Simulation summary

Calculations on monoclinic BeMnPN3 (space group No. 9) with r²SCAN+rVV10 yield a volume per atom of 9.2 A^3/atom.